Calculated properties

Compound  Symmetry  Case  Theory  Remark  Result
beta-gallium oxide  C2/m  magnesium-aluminum pair (Mg$_{Ga}$–Al$_{Ga}$), charge 0, spin 1/2, on the Ga site with 6 O at a mean 2.00 Å and the Ga site with 6 O at a mean 2.00 Å, about C1 symmetry, nucleus: Ga with 4 O at 1.81 to 1.93 Å, 1.93 Å from the atom with the most spin  DD-PBE0 on HSE06 geometries  the isotropic part lacks core polarization  ⁶⁹Ga isotropic hyperfine coupling -72.5 MHz; dipolar hyperfine coupling T(⁶⁹Ga) (A∥ = A$_{iso}$ + 2T) 2.13 MHz
cubic aluminum (Al)  Fm$\bar{3}$m  F-H pair (F off-centre on a vacant Al site and interstitial H), separated by 2.66 Å, 1 host atom adjacent to both, 3 Al around F, 4 Al around H, 108-site supercell  RPBE on rescaled r2SCAN geometries  not checked against measurements; may include binding to the vacancy beside F; the interaction reaches far, so further shells and periodic images may matter  binding energy of the complex (positive if association is favoured) 0.027 eV
α-Al2O3  R-3c  N on O's site  DFT-r2SCAN  the spin is unsure; this charge state isn't settled  N site-projected magnetic moment inside the PAW augmentation sphere, defect charge +4 0.52 Bohr magnetons
solid Li4Rb4(OtBu)8  -  molecular crystal, space group P21, 2 formula units per primitive cell  r2SCAN-D4//rev-vdW-DF2  the same calculation in rev-vdW-DF2 missed its lab check on differences between like compounds  static sublimation energy without vibrational contributions 145.1 kJ/mol; molar enthalpy of sublimation at T = 298 K, taken as the electronic sublimation energy minus 2RT 140.2 kJ/mol; ΔE$_{disp}$ (D4 part of the static sublimation energy) 109.0 kJ/mol
amorphous ternary oxide containing indium and zinc in a mole ratio of 2 to 1  -  O atom (neighbours In at 2.13 Å (which has 5 O), In at 2.22 Å (5 O), In at 2.25 Å (5 O), In at 2.31 Å (6 O); 2.76 Å from the defect) at an O vacancy (charge +2; the missing O was bonded to 3 In; nearest metals In at 2.2 Å, In at 2.2 Å, In at 2.8 Å, In at 3.3 Å and In at 3.6 Å), broadening width 1 eV, energies corrected to reproduce the experimental peak in ZnO  r2SCAN with half a core hole  such values missed their lab check; a learned potential made the glass; includes a lasting rearrangement of the glass  oxygen K-edge XAS onset (0.25 Mb cross-section threshold) 531.05 eV; normalized first moment of the O K-edge XAS spectrum over 528–548 eV 537.99 eV; oxygen K-edge absorption peak energy (1st of 3 peaks) 533.7 eV; absorption peak position E$_{peak}$ at the O K edge (peak 2 of 3) 538.7 eV; O K-edge photoabsorption peak location (no. 3 of 3) 542.3 eV
quartz (silica)  P3$_2$21  lithium-hafnium pair (Li$_{i}$–Hf$_{Si}$), defect charge 0, electron spin 1/2, point symmetry ~C2  DD-PBE0 on HSE06 geometries  this charge is never the stable one  summed spin population Σρ(Hf) 0.64 electrons; summed spin population Σρ(Li) 0.01 electrons; summed spin population Σρ(O) 0.34 electrons; summed spin population Σρ(Si) 0.02 electrons
(110) face of bare tantalum  -  ordered monolayer of the alcohol C18H38O (R-OH → RO* + ½ H2, R = octadecyl)  r2SCAN+rVV10 on rev-vdW-DF2 geometries  not checked against measurements; a small difference, which magnifies errors  differential reaction energy per molecule from 3.72 to 4.35 molecules/nm² (negative = favorable) -3.1 eV; differential reaction energy per molecule from 4.35 to 5.21 molecules/nm² (negative = favorable) -3.8 eV
cubic germanium (Ge)  Fd$\bar{3}$m  interstitial Fe at the 30° Shockley partial, Burgers vector 1/6⟨112⟩, line along ⟨110⟩, glide plane (111), core structure: glide set, with its core atoms paired along the line, one defect per 16.1 Å of line  DFT-r2SCAN  not checked against measurements  charge transition level ε(+1/0) in the bulk, relative to the VBM 0.33 eV
O dangling bond (backed by one Si) with added H near the interface of amorphous SiO2 on monolayer MoS2  -  z = 1.5 Å into amorphous SiO$_2$, with z = 0 at interface 1  HSE06+D3(BJ)  one site in one model; a lower structure may be missing; this method missed its lab check  binding energy of H relative to the free atom (positive = bound), Fermi energy at the valence band edge of monolayer MoS$_2$ 5.48 eV; H binding energy vs. the free atom, positive when bound, E$_F$ at the 1L-MoS$_2$ mid-gap 4.42 eV; binding energy (positive if bound) relative to a free H atom, Fermi level at the CBM of monolayer MoS$_2$ 3.36 eV
monoclinic zirconia  P2$_1$/c  magnesium-chlorine pair (Mg$_{Zr}$–Cl$_{O}$), charge -2, spin 1/2, on the O site with 3 Zr at a mean 2.09 Å, about C1 symmetry, nucleus: Zr with 7 O at 2.04 to 2.30 Å, 5.63 Å from the atom with the most spin  r2SCAN on HSE06 geometries  -  Voronoi spin population of the atom 0.009 electrons
H-terminated Si$_{0.5}$Ge$_{0.5}$(100)-(2×1) with one H per dimer atom  -  etch step (*Ge)2(*SiH)Ge• + SF4(g) → (*Ge)2(*SiH)GeF + SF3(g) (the dangling bond taking F from SF4), computational cell spanning 1.22 nm² in the surface plane  RPBE//r2SCAN+rVV10  not checked against measurements; one random arrangement of the alloy  adsorption energy E$_{ads}$ before reaction (negative = exothermic) 0.05 eV; ΔE$_{rxn}$ from isolated reactants to adsorbed products (before desorption) -0.31 eV
HfO$_2$/SiO$_2$/Si(001) structure with nitridation of the SiO$_2$ layer  -  Hf atom (bonded to 6 O at 1.93 to 2.24 Å; 1.3 Å into the amorphous HfO2 from the SiO2/HfO2 interface nearest the channel's lower face) in a stack  DFT-HSE06  one small model of the interface  ground-state intrinsic atomic orbital (IAO) charge on the hafnium atom 1.59 e
amorphous ternary oxide containing indium and gallium in a mole ratio of 1 to 1  -  O atom (bonded to 2 In and 1 Ga at 1.95 to 2.18 Å), pristine structure from quench run 5  r2SCAN with semicore states  such values missed their lab check; a learned potential made the glass  NQCC C_Q for ¹⁷O 1.88 MHz
4H-silicon carbide  -  scandium-gallium pair (Sc$_{Si}$–Ga$_{Si}$), 4H polytype, charge -1, spin 1/2, on the hexagonal site of Si and the quasi-cubic site of Si, about Cs symmetry, nucleus: Si with 4 C at 1.87 to 1.89 Å, 4.51 Å from the atom with the most spin, mean of 2 alike  r2SCAN on HSE06 geometries  the isotropic part lacks core polarization  ²⁹Si isotropic hyperfine coupling constant -4.85 MHz; ²⁹Si dipolar hyperfine coupling T (A∥ = a$_{iso}$ + 2T) -1.94 MHz
InGaZnO$_4$ (amorphous, quench rate = 3 K/ps)  -  Ga atom (bonded to 4 O; 3.23 Å from the defect) at interstitial H (charge -1; as H on metal; nearest metals In at 1.8 Å, Zn at 2.5 Å, Ga at 2.9 Å, In at 3.1 Å and Ga at 3.1 Å)  LAK on r2SCAN geometries  such values missed their lab check; a learned potential made the glass; usually not the lowest form at this charge; includes a lasting rearrangement of the glass  ⁷¹Ga quadrupole coupling C_Q (eQV_zz/h) -13.1 MHz
gaseous RhOBr  -  name: bromooxorhodium  binary-encounter-Bethe (BEB) theory on G0W0 levels//ωB97X-D3(BJ)  not checked against measurements  electron-impact ionization rate constant (Maxwellian EEDF, T$_e$ = 2 eV) 3.6e-16 m³/s; electron-impact ionization rate constant (Maxwellian EEDF, T$_e$ = 3 eV) 2.8e-15 m³/s; electron-impact ionization rate constant (Maxwellian EEDF, T$_e$ = 5 eV) 1.7e-14 m³/s; electron-impact ionization rate constant (Maxwellian EEDF, T$_e$ = 10 eV) 8.4e-14 m³/s
bare W(110)  -  O atom (in C4H10AlO; bonded to C and Al, and to W of the surface) of the adsorbed product of the step AlMe2(OiPr) → AlMe(OiPr)* + Me*, coverage 0.88 per nm²  RPBE ΔSCF on r2SCAN+rVV10 geometries  its lab check passed, but had no case like this; the product may have lower forms  BE(O 1s) relative to the Fermi edge with single-line experimental calibration 531.65 eV
Hf(NMe2)4 adsorbed on bare amorphous HfO2  -  molecular adsorbate, areal density 0.84 nm⁻²  ωB97M-V//r2SCAN+rVV10  not checked against measurements; one small patch, and a learned potential made the glass  ΔE$_{ads}$ (negative means binding) -4.14 eV
first intermediate along the pathway for aqueous Zr–O cleavage by H$_3$PO$_4$ in ZrO$_2$ modeled as the Zr(OH)$_3$-OZr(OH)$_3$ cluster  -  4 further explicit waters, etchant at 1 mol/L, a path on which the metal first binds the new group; at this point: with the bond whole and a new group other than water on the metal  B3LYP-D4/C-PCM  -  distance between the central Zr and the leaving O 2.171 angstrom
In$_2$O$_3$ in the amorphous state  -  O atom (bonded to 3 In; to 4 In without the defect; 2.71 Å from the defect) at interstitial H (charge -1; as a hydroxyl; nearest metals In at 2.6 Å, In at 2.7 Å, In at 2.7 Å, In at 2.8 Å and In at 2.9 Å)  DFT-r2SCAN  such values missed their lab check; a learned potential made the glass; it may ionize in a larger cell; metals trap two of the electrons, and in HSE06 such forms are almost never as stable as charge +1; includes a lasting rearrangement of the glass  NQCC C_Q for ¹⁷O 4.65 MHz; quadrupolar asymmetry parameter η$_Q$ 0.29
rearranged form of amorphous Si3N4 with NH2 and NH, then modified (added HF: 0.9 per nm²)  -  recoil ejection of SiF from the surface, kick along the outward normal to the group SiF as a whole, which has 3 Si-N bonds to the surface and whose Si lies 2.60 Å below the highest atom, 1.16 nm² cell at 0 K, one trajectory after a recoil of 17.08 eV  r2SCAN molecular dynamics  a learned potential made the glass  angle of its flight from the normal (as the fragment of 1 Si, 1 F, 2 N and 2 H comes clear) 38 degrees; kinetic energy of its lateral motion (as the fragment of 1 Si, 1 F, 2 N and 2 H comes clear) 0.92 eV; kinetic energy of its rotation and vibration (as the fragment of 1 Si, 1 F, 2 N and 2 H comes clear) 1.34 eV; kinetic energy of the slab (as the fragment of 1 Si, 1 F, 2 N and 2 H comes clear) 1.42 eV; largest displacement in the slab (as the fragment of 1 Si, 1 F, 2 N and 2 H comes clear) 1.26 Å
the reaction Co(iPr-amd)2* → Co(iPr-amd)* + iPr-amd* on Co/Si-terminated CoSi(100) precovered with 1.9 N(CH3)2 per nm²  -  1.56 nm² cell, iPr-amd: N,N'-diisopropylacetamidinate  r2SCAN+rVV10//rev-vdW-DF2  the same calculation in rev-vdW-DF2 missed its lab check on clean surfaces' barriers; the barrier may be far too high, as the path may not begin at the reactant's lowest pose; the surface itself rearranges; the energy of spin polarization is rev-vdW-DF2's; the layer rearranges into a higher form than its reference, and a lower one may exist; the clean surface was searched harder than the layer; only an estimate, as no saddle converged; the slab's lower magnetic state isn't used; may be off by tenths of an eV, from the treatment of spin; may be bound too weakly, as this method favours another spin; the clean surface's value is doubtful; it binds differently on the clean surface  ΔE$_a$,app (covered − clean), with gas-phase reference states 3.97 eV
MFM capacitor at V = 0 (film: Pca21 Hf$_{0.5}$Zr$_{0.5}$O$_2$ (001), both electrodes: TaN (111) with Ta termination)  -  thickness 8 cation planes, ordered alloy, rock-salt TaN strained to the film's in-plane lattice, abrupt single-domain, P relative to the cubic fluorite reference, top interface reduced by 1/2 O per outermost cation, P oriented away from the top interface  PBEsol on r2SCAN+rVV10 geometries  not checked against measurements; an electrode reconstructed; an electrode reconstructed in the reference capacitor  ΔΦ$_{Bn}$ (top interface, vs. stoichiometric interface) 0.23 eV
monoclinic Al$_7$BN$_8$  Cm  manganese in an interstitial position, atomically ordered alloy, each species in equilibrium with its pure elemental phase  r2SCAN with HSE06 band edges  a lower state may be missing; not checked against measurements  defect formation enthalpy with the Fermi energy at midgap 2.38 eV; q minimizing the formation energy E$_f$(q) at E$_F$ = E$_g$/2 above the VBM 1 e